Calculations on CCN(a) → C2(a) + N(a) on the Ru(0001) facet with rev-vdW-DF2 (remark: this method missed its lab check) yield a forward activation barrier from the adsorbed reactant of 1.08 eV.